DFT results

NbAu2 [P6/mmm], Bi substituting for Nb, 1 in 9
functional: r²SCAN+rVV10
density of states N(E) averaged over approximately E_F ± 0.4 eV: 0.449 states/eV per atom

Al2Co [#123]
functional: TM
density of states N(E) averaged over approximately E_F ± 0.4 eV: 0.446 states/eV per atom

L12 Cu3Pt, molybdenum-on-platinum substitution, 1/8 substitution
functional: SCAN+rVV10
density of states N(E) averaged over approximately E_F ± 0.4 eV: 0.504 states/eV per atom

Ga4AgBa2Ge3 [#115], neutral gallium interstitial, 30-atom host supercell
functional: HISS
density of states N(E) averaged over approximately E_F ± 0.4 eV: 0.252 states/eV per atom

LaZnGa3 [P-1], neutral Zn vacancy, 30-atom cell
functional: r²SCAN+SOC
density of states N(E) averaged over approximately E_F ± 0.4 eV: 0.302 states/eV per atom

Mo3Nb2S7Se3 [#8], neutral niobium-on-molybdenum antisite (next to 3 S and 3 Se), 45-atom host supercell
functional: rVV10
remark: doubtful: the average over energy may be far from the value at the Fermi level itself, and can even change the other way
density of states N(E) averaged over approximately E_F ± 0.4 eV: 0.403 states/eV per atom

Pd3Cu2In [Cmmm]
functional: DFT (r2SCAN)
density of states N(E) averaged over approximately E_F ± 0.4 eV: 0.273 states/eV per atom

PdPtSi2 [#11]
functional: DFT (r2SCAN)
density of states N(E) averaged over approximately E_F ± 0.4 eV: 0.256 states/eV per atom